Computed values

When AgInTiS3 [Cmcm] is calculated with r²SCAN (remark: has imaginary modes; may be too low, without LO-TO splitting), the largest phonon frequency in the Brillouin zone is 374 cm-1.